With r²SCAN+rVV10, we obtain for the (30-1) facet of MoAl31Bi16Sb16 in C2, #5 a surface formation energy of 0.67 J m⁻².
With r2SCAN meta-GGA, we obtain for the (100) facet of B16SbAs8P7 in I-4, #82 a surface formation energy of 2.00 J m⁻².